First-principles data

Within G0W0@r2SCAN, with the vacuum from r2SCAN, Tl3BaCdTa3O14(11-20) in R-3m (remark: a learned potential puts a cut that couldn't be used 0.09 J/m² lower) is found to have an E_vac − E_VBM at the G0W0 level of 7.51 eV and a depth of the G0W0 quasiparticle conduction band edge below the vacuum level of 5.39 eV.
Within G0W0@r2SCAN, with the vacuum from r2SCAN, the (11-20) surface of BaBON in R3c (remark: a learned potential puts a cut that couldn't be used 0.08 J/m² lower) is found to have an E_vac − E_VBM at the G0W0 level of 3.43 eV and a depth of the G0W0 quasiparticle conduction band edge below the vacuum level of -1.38 eV.
MgHgS2(001) in P-4m2 was studied in band alignment in G0W0 (on r2SCAN's bands), where its E_vac − E_VBM at the G0W0 level equals 7.21 eV and its EA (G0W0, most stable surface) equals 5.53 eV.
Within G0W0@r2SCAN, with the vacuum from r2SCAN, the (001) surface of Ti6Sn4W3MoO32 in P1 (remark: from the mean of two unlike faces) is found to have an E_vac − E_VBM at the G0W0 level of 9.86 eV and a depth of the G0W0 quasiparticle conduction band edge below the vacuum level of 6.54 eV.
Within band alignment in G0W0 (on r2SCAN's bands), MgBe2N2(11-20) in P-3m1 (atoms: as cut) is found to have an E_vac − E_VBM at the G0W0 level of 6.61 eV and a depth of the G0W0 quasiparticle conduction band edge below the vacuum level of 0.38 eV.
CsAl3Sb2Te2(001) in P4_2/mmc was studied in band alignment in G0W0 (on r2SCAN's bands), where its E_vac − E_VBM at the G0W0 level equals 2.53 eV and its EA (G0W0, most stable surface) equals 0.32 eV.
Within band alignment in G0W0 (on r2SCAN's bands), the (010) surface of Bi2OF4 in Cmcm (remark: the crystal distorts in a learned potential) is found to have an E_vac − E_VBM at the G0W0 level of 9.28 eV and an EA (G0W0, most stable surface) of 5.07 eV.
The (010) surface of Cs2NaAlAs2 in Ibam was studied in band alignment in G0W0 (on r2SCAN's bands), where its E_vac − E_VBM at the G0W0 level equals 2.41 eV and its depth of the G0W0 quasiparticle conduction band edge below the vacuum level equals -0.13 eV.
Within band alignment in G0W0 (on r2SCAN's bands), indium monosulfide(0001) in P-6m2 is found to have an E_vac − E_VBM at the G0W0 level of 6.76 eV and an EA (G0W0, most stable surface) of 5.00 eV.